Calculated properties

| formula | system | theory | remark | initial-state chemical shift of the C 1s binding energy with respect to the defect-free host, averaged over 3 atoms located 2.4 Å from the center of the defect [eV] | initial-state chemical shift of the Si 2p binding energy with respect to the defect-free host, averaged over 3 atoms located 2.9 Å from the center of the defect [eV] | initial-state chemical shift of the C 1s binding energy with respect to the defect-free host, averaged over 4 atoms located 3.4 Å from the center of the defect [eV] | initial-state C 1s BE shift vs. pristine bulk (one atom, 3.6 Å from defect center) [eV] | initial-state chemical shift of the Si 2p binding energy with respect to the defect-free host, averaged over 3 atoms located 3.7 Å from the center of the defect [eV] | initial-state Si 2p BE shift vs. pristine bulk (one atom, 4.5 Å from defect center) [eV] |
|---|---|---|---|---|---|---|---|---|---|
| 4H-carborundum | S_C–Sc_Si center, 4H polytype, charge +1, on the C site with 4 Si at 1.89 Å and the Si site with 4 C at 1.88 to 1.89 Å | r²SCAN | such values missed their lab check | -0.63 | 0.97 | 0.54 | 1.05 | 0.23 | 0.65 |